DFT results

Within r2SCAN on r2SCAN+rVV10 geometries, a surface Cu atom (bonded to 9 Cu, and to Ta of the adsorbate; 0.1 Å below the adsorbate-free surface's top heavy atom) beside intact adsorbed TaCl5 on bare Cu(111) (coverage 1.14 per nm²) is found to have a Cu Bader charge (ground state) of -0.28 e and a final-state Bader charge of Cu, including the core-hole charge of 0.18 e.
Within PBEsol ΔSCF on r2SCAN geometries, Ge on Si's site next to interstitial Cl in diamond cubic Si [Fd-3m] (charge +1, atom: Ge with 4 Si at 2.36 to 2.41 Å, part of the defect) (remark: such values missed their lab check; one k-point can split like atoms by about 0.3 eV) is found to have a Ge 2p core-level binding energy shift relative to substitutional Ge on the Si site in charge state 0 of 0.30 eV.
The band of the antisymmetric N-H stretch of weakly hydrogen-bonded NH2 bonded to Si (4 modes per cell) at the reacting site before the step N-H* + SiMe3(NMe2) → N-SiMe2(NMe2)* + CH4 on β-Si3N4(0001) functionalized with NH2 at 6.0/nm² and NH at 6.0/nm² (in-plane cell area of 1.5 nm²) was studied in PBEsol (remark: not checked against measurements; rough, from few k-points), where its infrared intensity per cell, sum of the two in-plane polarizations equals 150 km/mol.
The reaction [C4H9S]* + Ru(EtCp)2 → EtCp* + [C4H9S]Ru(EtCp) (Ru(EtCp)2 = bis(ethylcyclopentadienyl)ruthenium) at a full inhibitor layer of butanethiol (bound by BuSH + OH* → C4H9S* + H2O; 5.7 per nm²), less one molecule per cell, on wurtzite CoO(0001) with 5.7 bridging OH per nm² (a model of cobalt's native oxide) (1.40 nm² cell, gas at 10 Pa) was studied in transition-state theory on optB88-vdW//r2SCAN+rVV10 (remark: not checked against measurements; from a constrained structure, not a true saddle; its electronic state is in doubt; the final products' energy is unknown; this method nearly closes the oxide's gap; with estimated vibrations), where its lg(r_net / s⁻¹) per site, competing pathways excluded, T = 150 °C equals -66.4, its lg(r_net / s⁻¹) per site, competing pathways excluded, T = 250 °C equals -53.9 and its lg(r_net / s⁻¹) per site, competing pathways excluded, T = 350 °C equals -45.4.